Calculated properties

formula & symmetry & case & theory & remark & result \\
\hline
HfSiO4 & I41/amd & Ti on Hf's site, net spin 0 μB at charge 0 and 1 μB at charge -1 & DD-r2SCAN & - & transition level above valence band (0/-1) 4.20 eV; transition level below conduction band (0/-1) 4.38 eV \\
a-Si$_2$N$_2$O with NH$_2$, OH and NH at 1.7, 3.4 and 3.4 per nm² respectively, after adsorption of 5.1 HCl per nm² & - & removal of one surface atom as H2O(g), 1.18 nm² cell & HSE06//r2SCAN+rVV10 & not checked against measurements; a rebuilt layer, which a real surface needn't reach; an upper bound; one patch of a glass that a learned potential made; the starting surface has a lower form & removal energy (at the easiest site found, with any ligands taken from the surface) 2.04 eV \\
(101) surface of α-cristobalite SiO$_2$ with a single-silanol density of 4.9 nm⁻² & - & C atom (in C5H5MgO3; bonded to H and 2 C; C-C 1.34 to 1.47 Å) of the adsorbed product of the step O-Mg(C5H5)* + O3 → O-Mg(C5H5O3)* (earlier: MgCp2 binds at O-H and loses Cp as CpH), coverage 0.61 per nm² & PBEsol ΔSCF on r2SCAN+rVV10 geometries & its lab check passed, but had no case like this; the product may have lower forms & core-level C 1s binding energy (from the vacuum level of the adsorbate-free surface, calibrated to one measured line) 289.50 eV \\
bare α-Al$_2$O$_3$ (1-102) slab & - & recoil ejection of O from the surface, kick along the outward normal to the O atom, which has 4 O-Al bonds to the surface and lies 0.92 Å below the highest atom, 1.22 nm² cell at 0 K, one trajectory after a recoil of 13.66 eV & r2SCAN molecular dynamics & - & gain in potential energy (at 4.26 fs) 1.18 eV; gain in potential energy (at 8.84 fs) 3.36 eV; gain in potential energy (at 13.08 fs) 5.08 eV; gain in potential energy (at 18.97 fs) 6.87 eV; gain in potential energy (at 26 fs) 8.33 eV; gain in potential energy (at 32.81 fs) 9.21 eV \\
reactant complex of the gas-phase reaction Ru(cyclo[CHCHCHCHN])(EtCp) + SiF(OSiH3)3 → Ru(cyclo[CHCHCHCHN])F + Si(OSiH3)3(cyclo[C(CH2CH3)CHCHCHCH]) & - & singlet; second reactant: a molecular model of a fluoride; surface modeled: silica & PBE0-D3(BJ)//ωB97X-D3(BJ) & not checked against measurements & enthalpy at 298 K relative to the separated reactants -35.7 kJ/mol \\
fluorinated wurtzite ZnO(10-10), with 11.9 F per nm² & - & surface Zn atom (bonded to 2 F and O, and to Cl of the adsorbate; 1.4 Å below the adsorbate-free surface's top heavy atom) beside intact adsorbed HfCl4, coverage 0.75 per nm² & r2SCAN+rVV10 & the surface is metastable, as it has a lower form; at best metastable, as a reacted form is lower; a bond of the surface opens & shortest bond length Zn-F 1.87 Å; longest bond length Zn-F 2.06 Å; bond length Zn-O 1.92 Å; bond length Zn-Cl (to the adsorbate) 2.51 Å \\
hydroxylated monoclinic HfO2(-111), with 2.3 terminal OH and 2.3 bridging OH per nm² & - & band of the skeletal bend at C bonded to Mo and O (mixed with the skeletal bend at Mo bonded to five C and O; the 3rd highest in wavenumber of 4 such; one mode per cell) at the reacting site after the step Mo(CO)6 → Mo(CO)5* + CO, 1.3 nm² cell & GGA-PBEsol & not checked against measurements; the product may have lower forms & infrared intensity (per cell, field normal to the surface) 0.7 km/mol \\
GaAs & F-43m, #216 & interstitial F at the As core of the 90° Shockley partial, Burgers vector 1/6⟨112⟩, line along ⟨110⟩, glide plane (111), core structure: glide set, with the double-period reconstruction, one defect per 16.0 Å of line & HSE06 on r2SCAN geometries & not checked against measurements & most stable charge state (at the core, Fermi level at mid-gap) -1 e; most stable charge state (in the bulk, Fermi level at mid-gap) -1 e; transition level above the bulk valence band (+1/-1, in the bulk) 0.23 eV \\